## pristine Ru(0001) slab, band of the antisymmetric C-H stretch of CH3 bonded to three Ru (2 modes per cell) at the reacting site after the step InMe3 → InMe2* + Me*, A$_{cell}$ = 1.0 nm²
GGA-PBEsol results
remark: such values missed their lab check in r2SCAN+rVV10; the product may have lower forms
harmonic freq. (intensity-weighted avg.): 2724 1/cm

## α-cristobalite SiO2(101) with 4.9 single silanols per nm², band of the torsion of CH3 bonded to N (mixed with the skeletal bend at N bonded to two C and Si; one mode per cell) at the reacting site after the step Hf-O-H* + SiH(NMe2)3 → Hf-O-SiH(NMe2)2* + HNMe2 (earlier: HfCl4 binds at O-H and loses Cl as HCl, then H2O replaces the grafted group's Cl with OH, releasing HCl (three times)), 1.6 nm² cell
r2SCAN+rVV10 results
remark: such values missed their lab check in r2SCAN+rVV10; the product may have lower forms
ν̃_harm: 307 1/cm
harmonic frequency ω of the deuterated analog (D for H): 262 1/cm

## a-InGaZnO$_4$ terminated by OH at an areal density of 6.9 nm⁻², band of the bend of OH bonded to Ga and In (the lower in wavenumber of 2 such; one mode per cell) at the reacting site before the step O-H* + O-MoO2Cl* → (O)2MoO2* + HCl (earlier: MoO2Cl2 binds at O-H and loses Cl as HCl), A$_{cell}$ = 1.2 nm²
r2SCAN+rVV10 results
remark: such values missed their lab check in r2SCAN+rVV10; one small patch, and a learned potential made the glass
ν̃_harm: 681 1/cm
harmonic frequency ω of the deuterated analog (D for H): 488 1/cm

## a-HfO$_2$ terminated by OH at an areal density of 6.7 nm⁻², band of the O-H stretch of OH bonded to two Hf (2 modes per cell) at the reacting site before the step O-H* + MoO2Cl2 → O-MoO2Cl* + HCl, A$_{cell}$ = 1.2 nm²
r2SCAN+rVV10 results
remark: such values missed their lab check in r2SCAN+rVV10; one small patch, and a learned potential made the glass
harmonic freq. (intensity-weighted avg.): 3814 1/cm
band position with Morse anharmonic correction: 3627 1/cm
harmonic frequency ω of the deuterated analog (D for H): 2777 1/cm

## Si(001)-2×1 surface without adsorbates, gain peak (mostly the Ge-H stretch of GeH bonded to Ge and two Si) in the infrared difference spectrum (after less before, reacting groups only, field normal to the surface, 20 cm-1 line width) of the step Ge2H6(g) → Ge2H5* + H* (at the two atoms of one dimer (bare Ge and bare Ge)), A$_{cell}$ = 2.4 nm²
r2SCAN+rVV10 results
remark: the product may have lower forms
ν̃_harm: 2064 1/cm